PBEsol on HSE06 geometries run on α-quartz GeO2 [P3121], aluminum substitutional on germanium, +1 charge state, S = 1, near-C2 symmetry finished: spin population summed over all Al atoms = -0.01 electrons, spin population summed over all Ge atoms = -0.03 electrons, spin population summed over all O atoms = 2.04 electrons
transition-state theory on RPBE//r²SCAN+rVV10 run on TiO2(110) (rutile, fluorinated, terminal F: 5.2 nm⁻², bridging F: 5.2 nm⁻²), etch step *TiF + HF(g) → *TiF-F + H (on 1 O) (HF splitting its H-F bond), surface area of 1.15 nm² per cell (remark: not checked against measurements; sensitive to the slab's thickness; the surface is metastable, as it has a lower form) finished: log10 of the gas-surface reaction rate per open site in s⁻¹ at 1 Torr and 25 °C, gas phase as the initial state = -18.3, log10 of the gas-surface reaction rate per open site in s⁻¹ at 1 Torr and 250 °C, gas phase as the initial state = -9.5, log10 of the gas-surface reaction rate per open site in s⁻¹ at 1 Torr and 600 °C, gas phase as the initial state = -4.8
LAK on r²SCAN geometries run on amorphous In-Ga mixed oxide with a molar In-to-Ga ratio of 2:1, In atom (bonded to 6 O at 2.06 to 2.30 Å) (the lower in coupling of 2 such), defect-free, melt-quenched sample 7 (remark: such values missed their lab check, which had only other elements; a learned potential made the glass) finished: C_Q(¹¹⁵In) = -232 MHz
r²SCAN on HSE06 geometries run on baddeleyite-type HfO2, pair made of a titanium substitutional on hafnium and a fluorine substitutional on oxygen, charge 0, spin 1/2, on the O site with 3 Hf at a mean 2.08 Å, about C1 symmetry, nucleus: Hf with 7 O at 2.04 to 2.25 Å, 3.32 Å from the atom with the most spin (remark: hardly checked against measurements for such a metal; the isotropic part lacks core polarization) finished: isotropic component of the ¹⁷⁷Hf hyperfine tensor = 6.81 MHz, axial part (A∥ − A_iso)/2 of the ¹⁷⁷Hf hyperfine tensor = 0.22 MHz
r²SCAN run on an N vacancy near the interface of Si3N4 on GaN(1-100), 4.1 Å into the amorphous Si3N4 from interface 2, at a site bonded to 3 Si, Fermi level at the VBM of GaN, against N2 molecules (remark: one site in one model; not checked against measurements) finished: E_form(q = +1) = 1.04 eV, E_form(q = 0) = 4.29 eV, E_form(q = -1) = 7.52 eV
rev-vdW-DF2 run on Rh(acac)3* ⟶ Rh(acac)2* + acac* over Rh(111) at a precoverage of 3.2 C2H5 nm⁻², 1.57 nm² cell, acac: acetylacetonate (remark: this method missed its lab check on clean surfaces' barriers; DFT didn't follow the whole path) finished: E_TS − E_IS, with the adsorbed reactant as initial state = 1.50 eV
a mean-field microkinetic model on rev-vdW-DF2 (worse than guessing on published processes) run on thermal ALD of CuAl2 on Al/Cu-terminated θ-CuAl2(101) from Cu(hfac)(cod), then AlI3, then H2, doses: 10 Pa for 2 s then 100 Pa for 10 s then 100 Pa for 10 s, with 5 s purges, cod: 1,5-cyclooctadiene, hfac: hexafluoroacetylacetonate (remark: this model missed its lab check; the precursor already loosens a ligand as it lands; the model has no sink for the precursor's carbon, so any that stays limits growth; saturation is unsure, as dense layers rebuild the surface; no growth of CuAl2; that may be false, as this functional puts deposition too far uphill; not yet steady) finished: net Al deposition per ALD cycle at 400 °C = -0.0054 atoms/nm², net Cu deposition per ALD cycle at 400 °C = 0.00 atoms/nm²
r²SCAN ΔSCF on r²SCAN+rVV10 geometries run on clean Ru(0001), surface Ru atom (bonded to H and 9 Ru; level with the adsorbate-free surface's top heavy atom; one of 3 alike) beside intact adsorbed Hf(OtBu)4, 0.63 nm⁻² coverage (remark: its lab check passed, but had no case like this) finished: Ru 3d5/2 BE (vs. E_F, one-point calibration to experiment) = 279.63 eV, ruthenium 3d5/2 core-electron binding energy shift (ΔCEBE) from the same level in the substrate = -0.37 eV, initial-state term of ΔE_B(Ru 3d5/2) relative to the substrate line = -0.30 eV, ΔBE_final(Ru 3d5/2) vs. substrate peak = -0.07 eV
PBEsol (partly with r²SCAN force constants) + T-matrix run on zinc-blende BP [F-43m], zirconium substitutional on boron, relaxed off-site Zr configuration, +1 charge state (remark: not checked against measurements; from a small supercell, whose images affect the defect strongly) finished: frequency of the lowest phonon-scattering resonance, sharp or broad, determined from scattering phase shifts = 3.9 THz
transition-state theory on r²SCAN+rVV10 run on LaF3(0001) facet, ligand transfer F* + GeCl4 → Cl* + GeFCl3, which hands Cl to a top La atom (originally bonded to 9 F), surface area of 1.33 nm² per cell (remark: this method missed its lab check on barriers; other bonds change too; the saddle may be that of another motion) finished: log10 of the gas-surface reaction rate per open site in s⁻¹ at 1 Torr and 150 °C, gas phase as the initial state = 0.4, log10 of the gas-surface reaction rate per open site in s⁻¹ at 1 Torr and 250 °C, gas phase as the initial state = 0.5, log10 of the gas-surface reaction rate per open site in s⁻¹ at 1 Torr and 350 °C, gas phase as the initial state = 0.6, log10 k (k in s⁻¹) at 150 °C, starting from the adsorbed state = 4.6, log10 k (k in s⁻¹) at 250 °C, starting from the adsorbed state = 6.1, log10 k (k in s⁻¹) at 350 °C, starting from the adsorbed state = 7.1
DD-r²SCAN run on zinc-blende Si0.5Ge0.5 [F-43m], pair made of hydrogen in an interstitial position and a vacant germanium site, atomically ordered alloy, net magnetization 0 μB/cell (q = -1), 1 μB/cell (q = -2) (remark: the same atoms are lower as another defect; the spin is unsure; such values missed their lab check) finished: lattice relaxation energy in charge state -1, starting from the relaxed structure of charge state -2 = 0.18 eV, Huang–Rhys factor on the q = -1 potential energy surface, starting from the q = -2 structure = 14, accepting-mode phonon energy ħΩ for charge state -1, along the -1/-2 configuration coordinate = 13 meV, lattice relaxation energy in charge state -2, starting from the relaxed structure of charge state -1 = 0.14 eV, Huang–Rhys factor on the q = -2 potential energy surface, starting from the q = -1 structure = 13, accepting-mode phonon energy ħΩ for charge state -2, along the -1/-2 configuration coordinate = 11 meV
HSE06-D3(BJ)//r²SCAN+rVV10 run on bare (111)-oriented bixbyite Y2O3 surface, etch step *OH + *OH → *O + H2O(g) (H2O forming from OH and a neighbouring OH; once the site has reacted with 2 HCl), simulation cell of 1.94 nm² (remark: the initial surface may have a lower form) finished: computed electronic band gap of the thin slab prior to the step, with surface states included = 4.38 eV, vacuum-aligned HOMO level of the starting slab = -6.49 eV, position of the slab's lowest empty level prior to reaction, with the vacuum level set to zero = -2.11 eV
ωB97M-V//ωB97X-D3(BJ) run on reaction of SiHCl2N(CH3)2 with HCl to form SiCl3N(CH3)2 and H2 in the gas phase finished: quantum tunnelling correction factor at 100 °C from the Eckart model for the highest transition state = 1.5, quantum tunnelling correction factor at 200 °C from the Eckart model for the highest transition state = 1.3, quantum tunnelling correction factor at 300 °C from the Eckart model for the highest transition state = 1.2, quantum tunnelling correction factor at 400 °C from the Eckart model for the highest transition state = 1.1
r²SCAN with semicore states run on amorphous In-Ga mixed oxide with a molar In-to-Ga ratio of 1:1, O atom (bonded to 3 In and 1 Ga at 1.94 to 2.34 Å), defect-free, melt-quenched sample 6 (remark: such values missed their lab check; a learned potential made the glass) finished: ¹⁷O C_Q = -1.70 MHz
r²SCAN+rVV10 run on B3-type GaN with cation-site occupancies of 25% Be and 25% Sn, zero pressure, one Ga24Be12Sn12N48 SQS (remark: not checked against measurements) finished: cell length a = 4.477 Å
r²SCAN+rVV10 run on clean Mo(110), band of the antisymmetric C-H stretch of CH3 bonded to three Mo (one mode per cell) at the reacting site after the step OMe* → O* + CH3* (earlier: OMe is adsorbed alone), in-plane cell area of 1.1 nm² (remark: such values missed their lab check in r2SCAN+rVV10; the product may have lower forms) finished: wave number (harmonic) = 2710 cm⁻¹, Morse-corrected vibrational frequency = 2578 cm⁻¹, harmonic frequency ω of the deuterated analog (D for H) = 1998 cm⁻¹
transition-state theory on r²SCAN+rVV10 run on isolated Pt adatom at the B-type step (triangular microfacet) on Ir(111) (remark: this method missed its lab check on barriers; the program warned about an electronic state) finished: rate constant k(25 °C) per path for descent of the step by hopping = 35000 s⁻¹, rate constant k(100 °C) per path for descent of the step by hopping = 1.2e+06 s⁻¹, rate constant k(250 °C) per path for descent of the step by hopping = 6.7e+07 s⁻¹, rate constant k(400 °C) per path for descent of the step by hopping = 6.2e+08 s⁻¹
r²SCAN run on amorphous Ga-Zn mixed oxide with a molar Ga-to-Zn ratio of 2:1, Ga atom (bonded to 4 O; 3.87 Å from the defect) at an O vacancy (charge 0; the missing O was bonded to 3 Ga; nearest metals Ga at 1.4 Å, Ga at 1.5 Å, Ga at 2.8 Å, Ga at 3.4 Å and Ga at 3.6 Å) (remark: not checked against measurements; a learned potential made the glass; includes a lasting rearrangement of the glass; with the core hole its sign may differ) finished: Ga 1s binding energy shift without final-state effects, relative to the Ga average in the defect-free film = -0.34 eV, defect-induced initial-state shift in the Ga 1s binding energy of the same atom = -0.23 eV
RPBE on r²SCAN geometries run on W2C [P-31m], Sc migration by the vacancy mechanism, on W's site, paired with a vacancy of W (remark: the same calculation in r2SCAN missed its lab check) finished: extrinsic diffusion activation energy (fixed vacancy concentration) = 3.07 eV
r²SCAN run on CuAu-I ordered In0.5Ga0.5As [P-4m2], pair made of a vacant gallium site and a silicon substitutional on indium, In and Ga in alternate (001) planes (the real alloy is mostly random), charge -2, atom: As with 1 Si at 2.36 Å, 1 Ga at 2.49 Å and 1 In at 2.63 Å, 2.4 Å from the defect finished: ground-state Bader charge of As = -0.61 e, Bader charge difference Δq of As (defective minus pristine crystal) = 0.08 e
r²SCAN + T-matrix and Boltzmann transport run on baddeleyite (ZrO2), arsenic substitutional on oxygen, threefold-coordinated O site, charge state +5, As relaxed off-site into an interstitial–vacancy-like configuration, free-carrier scattering neglected, defect concentration 1×10²⁰ cm⁻³, lattice parameters a < b < c (remark: this method missed its lab check on dopants that give free carriers; the defect's scattering is probably a little low; the host's anharmonic force constants fit less well than usual) finished: κ_ph (∥ a, 300 K) = 7.10 W/m-K, lattice thermal conductivity along the b axis at 300 K = 7.76 W/m-K, κ_lat normal to the ab plane at 300 K = 6.32 W/m-K
HISS run on diamond cubic Si, pair made of carbon in an interstitial position and substitutional aluminum, total magnetization (μB): 1 for q = 0, 0 for q = -1, metastable minimum for q = 0 (remark: this method missed its lab check) finished: (−1/0) defect level above the top of the valence band = 0.87 eV, (−1/0) defect level below the bottom of the conduction band = 0.55 eV
r²SCAN-D4//ωB97X-D3(BJ) run on gas-phase dissociative ionization e⁻ + PdF(hfac) → Pd(hfac) + F⁺ + 2 e⁻, hfac: hexafluoroacetylacetonato (remark: not checked against measurements) finished: thermodynamic threshold (T = 0 K) = 21.05 eV
RPBE at r²SCAN's lattice run on hexagonal La2O3, pair made of a vacant oxygen site and a nitrogen substitutional on oxygen, 0 charge state, O sites with CN = 4 and CN = 6, Cs symmetry finished: average distance between the defect N atom and 3 neighboring La atoms = 2.337 Å